Calculated properties

r²SCAN ΔSCF on r²SCAN+rVV10 geometries predicts that a surface Hf atom (bonded to 6 O, and to N of the adsorbate; 1.8 Å below the adsorbate-free surface's top heavy atom) beside intact adsorbed SiH3(NEt2) on hydroxylated (-111) face of monoclinic-phase HfO2 bearing 2.3 terminal and 2.3 bridging OH groups per square nanometer (at a coverage of 0.76/nm²) (remark: its lab check passed, but had no case like this; its calibration, in a metal, may not carry over; less sure for a transition metal in a compound) has a core-level Hf 4f7/2 binding energy (from the vacuum level of the adsorbate-free surface, calibrated to one measured line) of 21.42 eV.

RPBE//rev-vdW-DF2 gives CH3CH(CH3)OH adsorbate on Ru(0001) predosed with 1.3 cod per square nanometre (1.59 nm² cell, cod: 1,5-cyclooctadiene) (remark: the same calculation in rev-vdW-DF2 missed its lab check on clean surfaces) an adsorption energy (negative if bound) of 0.19 eV.

r²SCAN ΔSCF on r²SCAN+rVV10 geometries gives an O atom (in C2H6O2Sb; bonded to H and Sb; accepting an H bond from O, donating an H bond to O) of the adsorbed product of the step O-Sb(OEt)2* + H2O → O-Sb(OH)(OEt)* + EtOH (earlier: Sb(OEt)3 binds at O-H and loses OEt as EtOH) on low-cristobalite SiO2 (101) facet terminated by single silanols at 4.9/nm² (at a coverage of 0.61/nm²) (remark: not checked against measurements; the product may have lower forms) an initial-state part of the O 1s shift (relative to O bonded to 2 H in gaseous H2O) of 0.74 eV.

r²SCAN gives W substituting for Ni at the (011) twin boundary in MnP-type NiSi (one solute atom per 0.66 nm²) (remark: not checked against measurements) a Rice-Wang change in the work of separation per solute atom (negative if embrittling) (solute at its most stable site on either fracture surface) of -0.09 eV, a change in the work of separation per area (solute at its most stable site on either fracture surface) of -0.02 J/m² and a free-surface segregation energy from a substitutional site in bulk NiSi (negative if bound) (solute at its most stable site on either fracture surface) of -0.25 eV.

r²SCAN predicts that a Si dangling bond (backed by three Si) near the interface of SiO2 on Si(001) (0.7 Å into the Si from interface 2, total charge +1, reaction: Si-H → bare Si + H on a nearby anion) (remark: one path at one site in one model; only H's modes are counted; the same calculation in HSE06 missed its lab check) has a zero-point correction to the forward barrier (with hydrogen) of -0.079 eV, a zero-point correction to the forward barrier (with deuterium) of -0.056 eV, a zero-point correction to the reverse barrier (with hydrogen) of -0.186 eV, a zero-point correction to the reverse barrier (with deuterium) of -0.131 eV, a zero-point correction to the reaction energy (with hydrogen) of 0.107 eV and a zero-point correction to the reaction energy (with deuterium) of 0.075 eV.

rev-vdW-DF2 predicts that the decomposition of SiF2I2* into SiF2I* and I* over the Mo/Si-terminated (110) facet of MoSi2 in its tetragonal phase has a Si-I distance in the transition state (breaking bond) of 3.31 Å, a magnitude of the transition state's imaginary frequency (rigid slab) of 29 cm-1, a net Bader charge on the adsorbate in the transition state of -0.68 e and a zero-point correction to the forward barrier of 0.00 eV.

HSE06 predicts that Rh replacing Zn (Rh_Zn) in wurtzite ZnO (space group No. 186) (most stable geometry for each charge state) (remark: not checked against measurements) has a transition level above the valence band top at a hydrostatic volume change of -1.5% (+2/+1) of 0.726 eV, a transition level above the valence band top at a hydrostatic volume change of +1.5% (+2/+1) of 0.777 eV, a transition level above the valence band top at -2% biaxial strain in the (001) plane (+2/+1) of 0.745 eV, a transition level above the valence band top at +2% biaxial strain in the (001) plane (+2/+1) of 0.785 eV, a transition level above the valence band top at -1% strain under uniaxial stress along [100] in the most favourable orientation (+2/+1) of 0.757 eV and a transition level above the valence band top at +1% strain under uniaxial stress along [100] in the most favourable orientation (+2/+1) of 0.775 eV.

HSE06 gives Na replacing Al (Na_Al) in α-Al2O3 (space group No. 167) (charge -1, spin 1/2, about C1 symmetry, nucleus: O with 4 Al at 1.87 to 2.04 Å, 2.18 Å from the atom with the most spin) a net p spin on the atom (in its PAW sphere) of 0.240 electrons.

r²SCAN gives an O atom (bonded to 2 In, 1 Ga and 1 Zn; 2.22 Å from the defect) at interstitial H (charge +1; as a hydroxyl; nearest metals Zn at 2.4 Å, In at 2.5 Å, Zn at 2.7 Å, In at 2.7 Å and Ga at 3.0 Å) in amorphous In-Ga-Zn oxide (In:Ga:Zn = 2:1:3) (remark: not checked against measurements; a learned potential made the glass; includes a lasting rearrangement of the glass; without the cell's charged background, about 0.2 eV higher per unit of positive charge; with the core hole its sign may differ) an initial-state O 1s binding-energy shift (relative to its element's mean in the defect-free film) of 0.36 eV and an initial-state O 1s binding-energy shift (relative to the same atom without the defect) of -0.15 eV.

RPBE//rev-vdW-DF2 gives dissociation of adsorbed SiH3CH3 into SiH2CH3* and H* on the Ru/Si-terminated (110) surface of CsCl-type RuSi at an extra Si precoverage of 14.4 nm⁻² (supercell area of 0.97 nm²) (remark: not checked against measurements; the surface itself rearranges) a reaction energy (each species adsorbed separately) of -0.33 eV.

DD-PBE0 on HSE06 geometries predicts that the Sc–B complex (Sc_Al–B_Al) in wurtzite AlN (charge +1, spin 1/2, about Cs symmetry, nucleus: Al with 4 N at 1.87 to 1.93 Å, 1.93 Å from the atom with the most spin) (remark: the isotropic part lacks core polarization) has an isotropic ²⁷Al hyperfine coupling a of -23.4 MHz and an axial ²⁷Al hyperfine coupling b (A∥ = a + 2b) of 1.13 MHz.

r²SCAN predicts that grain-boundary Ru in fcc Cu (Σ19 symmetric tilt, (331) plane, [1-10] axis) (A = 1.11 nm² per solute) (remark: not checked against measurements) has a free-surface segregation energy from a substitutional site in bulk Cu (negative if bound) (solute at its most stable site on either fracture surface) of 0.05 eV.